formula & symmetry & system & functional & remark & formation energy [eV] \\
\hline
trigonal ordered W₀.₅Mo₀.₅SSe & P3m1, no. 156 & neutral W antisite on the Mo site (next to 6 Se), 36-atom supercell, referenced to the pure elements & PBE+D3(BJ) & - & 0.4 \\
InGaAlAs3 & Imm2 & neutral Li interstitial, 30-atom cell, from the pure elements & MACE-MPA-0+D3(BJ) (machine-learned potential) & - & -0.5 \\
orthorhombic GeHg₂O₄ & Fddd, no. 70 & neutral Hg antisite on the Ge site, 28-atom supercell, referenced to the pure elements & PBE+D3(BJ) & - & 6.8 \\
fluorite-type CoSi₂ & - & neutral N interstitial defect, Si-rich environment, 24 atoms per supercell & SevenNet-0 (machine-learned potential) & - & 1.4 \\
tetragonal ordered Sn₀.₅Ge₀.₅O & P4/nmm, no. 129 & neutral O-site vacancy (next to 4 Ge), 32-atom supercell, referenced to the pure elements & SevenNet-0 (machine-learned potential) & doubtful: it includes the strain energy of another functional's geometry & 3.4 \\
cubic BaO₃Sn & - & neutral Sn-site vacancy, 40-atom supercell, referenced to the pure elements & MACE-MPA-0 (machine-learned potential) & - & 9.2 \\
monoclinic ordered Hf₀.₅Zr₀.₅O₂ & P2₁/m, no. 11 & neutral Zr-site vacancy, 24-atom supercell, referenced to the pure elements & PBEsol & - & 16.8 \\
orthorhombic ordered Zr₀.₅Ti₀.₅O₂ & Pmc2₁, no. 26 & neutral O-site vacancy (next to 2 Ti and 1 Zr), 24-atom supercell, referenced to the pure elements & MACE-MPA-0 (machine-learned potential) & doubtful & 5.0 \\
InGa3N4 & P3m1 & neutral Ga vacancy (site 3 of 3), 32-atom cell, from the pure elements & SevenNet-0 (machine-learned potential) & - & 6.7 \\
rhombohedral C₄HfTa₃ & R3̄m, no. 166 & neutral Hf-site vacancy, 32-atom supercell, referenced to the pure elements & PET-OMAD-S (machine-learned potential) & - & 6.4 \\
Cd2SSe & R-3m & neutral S-on-Se antisite, 28-atom cell, from the pure elements & PBE & doubtful: it includes the strain energy of another functional's geometry & -0.2 \\
hexagonal N₃TaW₂ & P6̄m2, no. 187 & neutral Ta antisite on the W site, 24-atom supercell, referenced to the pure elements & PET-MAD-S 1.6 (machine-learned potential) & - & -2.4 \\
tetragonal Cu₂Se₄SiZn & I4̄, no. 82 & neutral Cu antisite on the Si site, 32-atom supercell, referenced to the pure elements & LDA & doubtful: it includes the strain energy of another functional's geometry & 1.7 \\
In3NPAs & P3m1 & neutral N vacancy, 24-atom cell, from the pure elements & r2SCAN & - & 0.3 \\
EuGe2-type CaSi₂ & - & neutral C interstitial defect, Ca-rich environment, 27 atoms per supercell & r2SCAN & doubtful: it includes the strain energy of another functional's geometry & 2.0 \\
SnGeSi2O8 & Cmm2 & neutral O vacancy (next to 1 Ge, 1 O, 1 Si and 1 Sn), 24-atom cell, from the pure elements & PBEsol+D3(BJ) & doubtful: it includes the strain energy of another functional's geometry & 4.2 \\
δ3-MoN & - & neutral N-site vacancy (site 2 of 2), N-rich environment, 32 atoms per supercell & LDA & doubtful: it includes the strain energy of another functional's geometry & 3.2 \\
MgZn4O5 & Cm & neutral H interstitial, 30-atom cell, from the pure elements & SevenNet-l3i5 (machine-learned potential) & - & 1.0 \\
monoclinic CO₄Si & P2, no. 3 & neutral O-site vacancy (site 3 of 6), 36-atom supercell, referenced to the pure elements & PBE & doubtful: it includes the strain energy of another functional's geometry & 4.6 \\
monoclinic S₄SnTa & P2/m, no. 10 & neutral S-site vacancy (next to 2 Sn and 1 Ta), 24-atom supercell, referenced to the pure elements & PET-MAD-S 1.6 (machine-learned potential) & doubtful: it includes the strain energy of another functional's geometry & 1.3 \\
GeSi7 & R3m & neutral Si vacancy (site 3 of 7), 32-atom cell, Ge-rich & PET-OMat-S (machine-learned potential) & - & 2.6 \\
monoclinic ordered Ge₀.₅Si₂.₅N₄ & Pm, no. 6 & neutral N-site vacancy (site 8 of 8), 28-atom supercell, referenced to the pure elements & LDA & doubtful: it includes the strain energy of another functional's geometry & 6.2 \\
K3TaNb2O9 & Amm2 & neutral H interstitial, 30-atom cell, from the pure elements & SCAN & doubtful: it includes the strain energy of another functional's geometry & 0.8 \\
hexagonal Ba₆NaSc & P6̄m2, no. 187 & neutral Na antisite on the Ba site (site 1 of 2), 24-atom supercell, referenced to the pure elements & PET-OMAD-S (machine-learned potential) & - & 0.2 \\
orthorhombic Al₂As₅B₂Ga & Imm2, no. 44 & neutral As-site vacancy (next to 2 B and 2 Ga), 50-atom supercell, referenced to the pure elements & r²SCAN+D3(BJ) & doubtful: it includes the strain energy of another functional's geometry & 3.0 \\
monoclinic ordered MgGa₁.₅Al₀.₅O₄ & Cm, no. 8 & neutral Mg antisite on the Ga site (4-fold site), 28-atom supercell, referenced to the pure elements & PBE & - & 0.2 \\
hexagonal BGaSbTi₆ & P6̄, no. 174 & neutral Ti-site vacancy (14-fold site), 27-atom supercell, referenced to the pure elements & PBE & - & 3.4 \\
trigonal MoS₃TeTi & P3m1, no. 156 & neutral Te antisite on the Mo site, 24-atom supercell, referenced to the pure elements & vdW-DF2 & doubtful: it includes the strain energy of another functional's geometry & 5.8 \\
Hf2Ti6CN7 & I4/mmm & neutral N vacancy (site 1 of 3), 32-atom cell, from the pure elements & MACE-MPA-0 (machine-learned potential) & - & 3.1 \\
hexagonal CRuZr₂ & P6₃/mmc, no. 194 & neutral C-site vacancy, 32-atom supercell, referenced to the pure elements & MACE-MPA-0 (machine-learned potential) & - & 2.1 \\
WMoSi4 & Cmmm & neutral Si vacancy (next to 3 Mo, 5 Si and 2 W), 48-atom cell, from the pure elements & PBE & doubtful: it includes the strain energy of another functional's geometry & 2.4 \\
rhombohedral ordered Hf₀.₅Zr₀.₅NI & R3m, no. 160 & neutral Zr-site vacancy, 24-atom supercell, referenced to the pure elements & PBE+D3(BJ) & doubtful & 9.4 \\